First-principles data

1. CdCaAsH in P63mc, +1.5% uniaxial strain along [11-20]: r2SCAN+D3(BJ) lowest optical phonon at the zone centre (negative if imaginary) 61.30 cm⁻¹, mean electronic relative permittivity 8.209, long-wavelength refractive index (mean over directions) 2.865
2. Ga4Al3PAs6 in R3m, +3% uniaxial strain along [0001]: SevenNet-0 (machine-learned potential) lowest optical phonon at the zone centre (negative if imaginary) 33.85 cm⁻¹
3. Pb2SeTe in P4/nmm, +0.8% biaxial strain in the (001) plane: PBEsol lowest optical phonon at the zone centre (negative if imaginary) -33.55 cm⁻¹
4. PtNb2 in I4/mcm, -1.6% biaxial strain in the (001) plane: r²SCAN lowest optical phonon at the zone centre (negative if imaginary) 91.92 cm⁻¹
5. SnCu3 in P63/mmc, -1.5% biaxial strain in the (11-20) plane: HSE06 lowest optical phonon at the zone centre (negative if imaginary) 83.54 cm⁻¹
6. ordered AlAs0.75Sb0.25 in Pmm2, at 1.5 GPa: r²SCAN lowest optical phonon at the zone centre (negative if imaginary) 71.79 cm⁻¹, mean lattice thermal conductivity at 300 K 52.41 W/(m K), mean lattice thermal conductivity at 300 K with a single isotope of each element 53.19 W/(m K)
7. Cu3NbTi4 in P4/mmm: MACE-MPA-0 (machine-learned potential) lowest optical phonon at the zone centre (negative if imaginary) 79.10 cm⁻¹
8. PtRuSc2 in P4/mmm: r²SCAN lowest optical phonon at the zone centre (negative if imaginary) 125.9 cm⁻¹